Computed values

PBEsol predicts that As on the O site (site 5 of 6) in NbTaO₅ (space group P2/m, #10) (10% As doping) has a calculated electronic gap between occupied and empty levels of 0.000 eV. HSE06+D3(BJ) gives a neutral As vacancy (site 3 of 3) in Al₄As₃Sb (space group P3m1, #156) (32-atom host supercell) (remark: doubtful: the step to a band edge, which was taken from another method's bands, may not hold here) a calculated electronic gap between occupied and empty levels of 0.000 eV.